2H-SiC (space group P63mc) | HSE | theoretical widest gap near the Fermi level: 3.182 eV | theoretical gap between filled and empty levels: 3.182 eV; vs observed: band gap = 3.3 eV (2H)